DFT results

We ran HSE06 on SrZnAsF (space group P4/nmm) and found that its calculated VBM–CBM gap is 1.51 eV.
We ran r²SCAN+rVV10 on RuOsGe3 (space group Pbcn) and found that its static dielectric constant is 63.7.
When trigonal BaYIO6 (space group P312, No. 149) is calculated with r2SCAN, the average volume per atom is 16.9 Å3/atom.
When orthorhombic Ba2PtAu (space group Amm2, No. 38) is calculated with PBEsol with the coupling to phonons, the electronic specific heat coefficient γ is 6.76 mJ/(mol K²).